crystal; system; theory; remark; mean bond length in cation layer 1 (counted from the surface, mean of both faces) [Å]; mean bond length in cation layer 2 (counted from the surface, mean of both faces) [Å]; mean bond length in cation layer 3 (counted from the surface, mean of both faces) [Å]
a free-standing (100) film of 6 cation layers cut from monoclinic (P21/c) Hf0.5Zr0.5O2; Hf and Zr in alternate planes, with 2 × (O replaced by 2 F) on each face per 27 Å² cell; r2SCAN+rVV10; not checked against measurements; 2.110; 2.147; 2.133
freestanding ZrO2 membrane with (001) faces and 6 cation layers, derived from the monoclinic P21/c polymorph; each face losing 1 O per 27 Å² and gaining 2 Cl for every O lost; r2SCAN+rVV10; not checked against measurements; 2.164; 2.164; 2.144